formula; case; method; remark; maximum penetration depth of Ar below the topmost surface atom (negative if above it) [angstrom]; closest-approach distance r_min of the projectile to any ruthenium atom [angstrom]; peak recoil kinetic energy of any single Ru atom in the slab [eV]
clean (0001)-oriented ruthenium surface; one impact of a neutral 35 eV Ar atom, incident along the normal, aimed at a point 0.1 Å from the middle of the widest gap between the top atoms, on a line that passes 1.46 Å from Ru at the top and 1.58 Å from Ru at the top, slab at 0 K; r2SCAN molecular dynamics; one trajectory, not a mean; 0.25; 1.66; 6.36